NbLu2PO8 in P-42m
functional: r2SCAN+D3(BJ)
ε(0): 16

InGaY2N4 in R3m, +3.6% uniaxial strain along [11-20]
functional: DFT (r2SCAN)
remark: doubtful
ε(0): 14

K2NiF4-type dicalcium silicate
functional: DFT (PBEsol)
ε(0): 16

LiCsSeO4 in F-43m
functional: DFT (PBEsol)
ε(0): 8